Hf₃NiSi₄ (Pm) | DFT (PBEsol) | ΔEf -0.64 eV atom⁻¹